Calculated properties

1. monoclinic SrRu3O6 (#12): r²SCAN (remark: the magnetic order is undecided) largest atomic magnetic moment 0.92 μB, volume magnetization μ0M 0.34 T, absolute value of the spin polarization at EF 100 %, magnetic energy difference ΔE = E_other − EFM (lowest-energy other order) 0.0 meV per magnetic atom
2. ReTe3 (Im-3), (100) surface: r2SCAN+rVV10 surface energy γ 0.4 J/m2
3. cubic Li2IrGe (#216): GGA-PBEsol calculated density 9.04 g/cc, energy above the convex hull of competing phases 27 meV atom⁻¹, density of states at the Fermi energy 0.34 per eV per atom
4. orthorhombic Ge2Te2Se (#36), (150)-oriented surface: r²SCAN r2SCAN E_ads(H2O, molecular) -0.35 eV
5. orthorhombic CeOs2B2 (#70), (111)-oriented surface: RPBE (remark: on (111), nearest to B and Os) DFT-RPBE energy of side-by-side N2 dissociation products -1.09 eV
6. tetragonal Mo3Pd2 (#139), (103)-oriented surface: r²SCAN E_vac − EF 4.1 eV
7. CrSn3Ge12Te16 (R3m): r²SCAN calculated band gap 0.0 eV
8. KNa2Cu2AgP2 (C2/m): r²SCAN shear modulus 22 GPa, Young's modulus of elasticity 56 GPa
9. orthorhombic Cd2Zn4(NH2)3F9 (#36): HSE formation energy per atom -1.5 eV atom⁻¹
10. monoclinic Zn2V2O7 (#14): r²SCAN formation energy per atom -2.2 eV atom⁻¹
11. orthorhombic Li2Ni2Ga3 (#65): r²SCAN calculated density 6.24 g/cc, energy above the convex hull of competing phases 108 meV atom⁻¹, cohesive energy 3.28 eV atom⁻¹, density of states at the Fermi energy 0.25 per eV per atom
12. RbK2Ta(O2)4 (I-42m), (101) surface: r2SCAN+rVV10 (remark: about 1.9 eV more on a face of like energy) ionization potential (semilocal DFT) 4.30 eV, electron affinity Eea calculated with a semilocal XC functional 0.32 eV
13. rhombohedral Dy2W3O12 (#167): r²SCAN (remark: 4f moments left out) magnetic moment per atom 0.0 μB per atom
14. orthorhombic GaSnSbO6 (#65): r²SCAN shear modulus 106 GPa, Young's modulus of elasticity 272 GPa
15. TlTaF6 (Pa-3): r²SCAN shear modulus 3 GPa, Young's modulus of elasticity 9 GPa
16. trigonal GeSb2O6 (#149): HSE calculated band gap 2.8 eV